DFT results

a (110)-oriented tetragonal RhPt4Al5 surface (P4/m, #83) (4.8 Å thick film) was studied in HSE06, where its computed energy gap equals 0.00 eV.
orthorhombic B4AlSb2PAs2 (Imm2, #44) was studied in PBEsol, where its volume equals 16.5 Å3/atom.
Within r2SCAN, the (110) surface of YAgCu (I4mm) (7.5 Å film) is found to have a surface energy γ of 1.04 J m-2.
Within PBEsol, Sb substituting for Mo in Mo2GaC MAX phase (P63/mmc) (1 in 16) is found to have a substitution energy E_sub of 3.95 eV.